- Bi7AsS12 in Pm, monoclinic: HSE06+D3(BJ) (remark: doubtful: it includes the strain energy of another functional's geometry) energy of mixing from As2S3 and Bi2S3 in the Pnma structure 13.01 meV/atom